Simulation summary

Calculations on Ag3TaTe4 (P-43m) (at 300 K) with r2SCAN+rVV10 yield a 50% quantile of the κL-weighted phonon frequency distribution of 17 cm⁻¹ and a 90% quantile of the κL-weighted phonon frequency distribution of 36 cm⁻¹.
With DFT-r2SCAN, we obtain for BaCa(CO3)2 (P21/m) (at 300 K) a 50% quantile of the κL-weighted phonon frequency distribution of 48 cm⁻¹ and a 90% quantile of the κL-weighted phonon frequency distribution of 206 cm⁻¹.
With DFT-r2SCAN, we obtain for rhombohedral nickel carbide (600 K) a 50% quantile of the κL-weighted phonon frequency distribution of 97 cm⁻¹ and a 90% quantile of the κL-weighted phonon frequency distribution of 284 cm⁻¹.
With r2SCAN+rVV10, we obtain for orthorhombic BaZnMnSe3 (#63) (300 K) a 50% quantile of the κL-weighted phonon frequency distribution of 49 cm⁻¹ and a 90% quantile of the κL-weighted phonon frequency distribution of 115 cm⁻¹.
Calculations on KZnAs (P63/mmc) (at 300 K) with r2SCAN+rVV10 yield a 50% quantile of the κL-weighted phonon frequency distribution of 66 cm⁻¹ and a 90% quantile of the κL-weighted phonon frequency distribution of 137 cm⁻¹.
Calculations on rhombohedral Ba3MnUS6 (#167) (300 K) with r2SCAN+rVV10 yield a 50% quantile of the κL-weighted phonon frequency distribution of 35 cm⁻¹ and a 90% quantile of the κL-weighted phonon frequency distribution of 108 cm⁻¹.
Calculations on trigonal BaMnPtO6 (#149) (600 K) with DFT-r2SCAN yield a 50% quantile of the κL-weighted phonon frequency distribution of 61 cm⁻¹ and a 90% quantile of the κL-weighted phonon frequency distribution of 206 cm⁻¹.
Calculations on BaFe2O4 (Cmc21) (at 600 K) with r2SCAN+U yield a 50% quantile of the κL-weighted phonon frequency distribution of 41 cm⁻¹ and a 90% quantile of the κL-weighted phonon frequency distribution of 162 cm⁻¹.
Calculations on monoclinic Nb2PtSe2S4 (#12) (300 K) with r2SCAN+rVV10 yield a 50% quantile of the κL-weighted phonon frequency distribution of 46 cm⁻¹ and a 90% quantile of the κL-weighted phonon frequency distribution of 162 cm⁻¹.
Calculations on monoclinic AuAsO4 (#15) (300 K) with DFT-r2SCAN yield a 50% quantile of the κL-weighted phonon frequency distribution of 45 cm⁻¹ and a 90% quantile of the κL-weighted phonon frequency distribution of 173 cm⁻¹.
With DFT-r2SCAN, we obtain for trigonal YTiSbO6 (#163) (300 K) a 50% quantile of the κL-weighted phonon frequency distribution of 72 cm⁻¹ and a 90% quantile of the κL-weighted phonon frequency distribution of 180 cm⁻¹.
With r2SCAN+U, we obtain for monoclinic MnVP2O7 (#5) (300 K) a 50% quantile of the κL-weighted phonon frequency distribution of 87 cm⁻¹ and a 90% quantile of the κL-weighted phonon frequency distribution of 311 cm⁻¹.
Calculations on cubic Ti4C3N (#221) (300 K) with DFT-r2SCAN yield a 50% quantile of the κL-weighted phonon frequency distribution of 155 cm⁻¹ and a 90% quantile of the κL-weighted phonon frequency distribution of 349 cm⁻¹.
Calculations on monoclinic copper diselenite (CuSe2O5) (#15) (300 K) with r2SCAN+rVV10 yield a 50% quantile of the κL-weighted phonon frequency distribution of 46 cm⁻¹ and a 90% quantile of the κL-weighted phonon frequency distribution of 277 cm⁻¹.
With r2SCAN+U, we obtain for monoclinic Cd2Mn3O8 (#12) (300 K) a 50% quantile of the κL-weighted phonon frequency distribution of 64 cm⁻¹ and a 90% quantile of the κL-weighted phonon frequency distribution of 243 cm⁻¹.
Calculations on rhombohedral IrSe2F (#160) (600 K) with r2SCAN+rVV10 yield a 50% quantile of the κL-weighted phonon frequency distribution of 47 cm⁻¹ and a 90% quantile of the κL-weighted phonon frequency distribution of 132 cm⁻¹.
Calculations on triclinic La4NiCo3O12 (#2) (300 K) with r2SCAN+U yield a 50% quantile of the κL-weighted phonon frequency distribution of 58 cm⁻¹ and a 90% quantile of the κL-weighted phonon frequency distribution of 246 cm⁻¹.
Calculations on orthorhombic Cs2Li3GaO4 (#72) (300 K) with DFT-r2SCAN yield a 50% quantile of the κL-weighted phonon frequency distribution of 69 cm⁻¹ and a 90% quantile of the κL-weighted phonon frequency distribution of 245 cm⁻¹.
With DFT-r2SCAN, we obtain for Ba6CeO8 (Fm-3m) (at 300 K) a 50% quantile of the κL-weighted phonon frequency distribution of 50 cm⁻¹ and a 90% quantile of the κL-weighted phonon frequency distribution of 309 cm⁻¹.
Calculations on half-Heusler YPdSb (F-43m) (at 600 K) with DFT-r2SCAN yield a 50% quantile of the κL-weighted phonon frequency distribution of 65 cm⁻¹ and a 90% quantile of the κL-weighted phonon frequency distribution of 122 cm⁻¹.
With DFT-r2SCAN, we obtain for cubic TaIr7 (#225) (600 K) a 50% quantile of the κL-weighted phonon frequency distribution of 103 cm⁻¹ and a 90% quantile of the κL-weighted phonon frequency distribution of 142 cm⁻¹.
With DFT-r2SCAN, we obtain for olivine Mn2GeS4 (300 K) a 50% quantile of the κL-weighted phonon frequency distribution of 42 cm⁻¹ and a 90% quantile of the κL-weighted phonon frequency distribution of 93 cm⁻¹.
With DFT-r2SCAN, we obtain for tetragonal NaPdPS4 (#140) (300 K) a 50% quantile of the κL-weighted phonon frequency distribution of 55 cm⁻¹ and a 90% quantile of the κL-weighted phonon frequency distribution of 254 cm⁻¹.
With DFT-r2SCAN, we obtain for monoclinic Zn2Si2AsP3 (#5) (300 K) a 50% quantile of the κL-weighted phonon frequency distribution of 48 cm⁻¹ and a 90% quantile of the κL-weighted phonon frequency distribution of 94 cm⁻¹.
With DFT-r2SCAN, we obtain for hexagonal Ce3AgSiS7 (#173) (300 K) a 50% quantile of the κL-weighted phonon frequency distribution of 42 cm⁻¹ and a 90% quantile of the κL-weighted phonon frequency distribution of 95 cm⁻¹.
With DFT-r2SCAN, we obtain for orthorhombic calcium tellurate (CaTeO4) (#60) (600 K) a 50% quantile of the κL-weighted phonon frequency distribution of 56 cm⁻¹ and a 90% quantile of the κL-weighted phonon frequency distribution of 197 cm⁻¹.
With r2SCAN+rVV10, we obtain for monoclinic Cu2Al2Te3S (#5) (600 K) a 50% quantile of the κL-weighted phonon frequency distribution of 33 cm⁻¹ and a 90% quantile of the κL-weighted phonon frequency distribution of 64 cm⁻¹.
With r2SCAN+U, we obtain for monoclinic nickel pyrovanadate (Ni2V2O7) (#14) (600 K) a 50% quantile of the κL-weighted phonon frequency distribution of 68 cm⁻¹ and a 90% quantile of the κL-weighted phonon frequency distribution of 123 cm⁻¹.
Calculations on matlockite-type barium fluoride chloride (#129) (600 K) with DFT-r2SCAN yield a 50% quantile of the κL-weighted phonon frequency distribution of 52 cm⁻¹ and a 90% quantile of the κL-weighted phonon frequency distribution of 132 cm⁻¹.
With r2SCAN+rVV10, we obtain for HgCdS2 (P-4m2) (at 300 K) a 50% quantile of the κL-weighted phonon frequency distribution of 50 cm⁻¹ and a 90% quantile of the κL-weighted phonon frequency distribution of 114 cm⁻¹.
With r2SCAN+rVV10, we obtain for cubic Au3NbTe4 (#215) (300 K) a 50% quantile of the κL-weighted phonon frequency distribution of 18 cm⁻¹ and a 90% quantile of the κL-weighted phonon frequency distribution of 30 cm⁻¹.
With DFT-r2SCAN, we obtain for tolovkite (IrSbS) (P213) (at 300 K) a 50% quantile of the κL-weighted phonon frequency distribution of 65 cm⁻¹ and a 90% quantile of the κL-weighted phonon frequency distribution of 115 cm⁻¹.